First-principles data

compound & symmetry & case & theory & remark & result \\
\hline
Co1 Fe2 Ni1 & F$\bar{4}$3m & - & DFT-r2SCAN & - & net magnetic moment 2.08 μB/atom \\
B2 Co2 Er1 & I4/mmm & - & DFT-r2SCAN & - & shear modulus 121 GPa; Young's modulus 289 GPa \\
Ca3 Nb4 O12 Ta2 & Pmm2 & - & DFT-HSE06 & - & lattice thermal conductivity in its best direction at 300 K by the Boltzmann equation in HSE06 29.58 W/(m K) \\
P4 Pd2 Pt1 S2 & P2$_{1}$/c & - & r2SCAN+rVV10 & - & shear modulus 36 GPa; Young's modulus 95 GPa \\
Ga3 O6 Tl1(40$\bar{1}$) surface & Cm & - & DFT-r2SCAN & perhaps lowered by a distortion & surface energy 0.82 J/m2 \\
CdZnSb3As & P21/c & - & DFT-r2SCAN & - & formation energy -0.10 eV/atom \\
Fe3 Ge1 & Fm$\bar{3}$m & - & DFT-r2SCAN & - & density 8.38 g/cm³; energy above competing phases 65 meV/atom; cohesive energy 4.48 eV/atom; states at Fermi level 0.71 per eV per atom \\
ordered Ga$_{0.5}$Al$_{1.5}$S$_{3}$ & Pc & - & DFT-r2SCAN & - & net magnetic moment 0.00 μB/atom \\
ReO2 & Pbcn & wavelength: 1550, thickness: 10 & r2SCAN, for the best-conducting or the mean polarisation & - & energy of the lowest plasmon for the best-conducting or the mean polarisation 0.82 eV \\
ordered K$_{2}$BaYSe$_{3}$I$_{0.5}$Br$_{0.5}$ & Pm & - & DFT-r2SCAN & - & volume 33.5 Å³/atom \\
Rb2 Sn1 Te4 & Pnma & element: Rb & r2SCAN+rVV10, harmonic & - & root-mean-square displacement of Rb along one axis at 298 K by r2SCAN 0.195 Å \\
Al1 Br1 Se1 & P3m1 & - & r2SCAN+rVV10 & - & formation energy -1.12 eV/atom \\